First-principles data

formula  theory  remark  E_elec(products) − E_elec(reactants) [eV]  reaction free energy ΔG(T = 200 °C, pi = 1 bar for each gas) [eV]  reaction free energy ΔG(T = 300 °C, pi = 1 bar for each gas) [eV]  reaction free energy ΔG(T = 400 °C, pi = 1 bar for each gas) [eV]
the reaction Ni(CH2CHCH2)Cp(g) + 88/5 O3(g) → Ni(s) + 8 CO2(g) + 17/5 H2(g) + 88/5 O2(g) + 8/5 H2O(g)  rev-vdW-DF2  this method missed its lab check, putting depositions too far uphill  -59.73  -67.76  -69.40  -71.00